| formula | symmetry | system | theory | result |
|---|---|---|---|---|
| tetragonal BaIrGe | P4/nmm | (001) plane strained biaxially by -1.5% | HSE06 | frequency of the lowest Γ-point optical mode (negative values denote imaginary frequencies) 64.87 1/cm |
| hexagonal KIrS2 | P63/mmc | - | PBEsol | frequency of the lowest Γ-point optical mode (negative values denote imaginary frequencies) 39.40 1/cm; average electronic part of the relative permittivity 9.099; polarization-averaged long-wavelength refractive index 3.017 |
| monoclinic Ag2CdGeSe2Te2 | C2 | - | PET-MAD-S 1.6 (machine-learned potential) | frequency of the lowest Γ-point optical mode (negative values denote imaginary frequencies) 29.77 1/cm |
| rhombohedral germanium telluride | - | under uniaxial strain of -0.5% in the [1-100] direction | r2SCAN | frequency of the lowest Γ-point optical mode (negative values denote imaginary frequencies) 105.9 1/cm |